DFT results

With r2SCAN+rVV10, we obtain for H adsorbed on clean Si(100)-p(2×2) with tilted dimers, 8.5 atoms/nm² (cell area 1.18 nm²) (remark: a rebuilt layer, which a real surface needn't reach; from a provisional projection) a mean H-Si ICOHP (added H bonded to 1 Si) of -6.09 eV and a mean H-Si bond order ICOBI (added H bonded to 1 Si) of 0.94.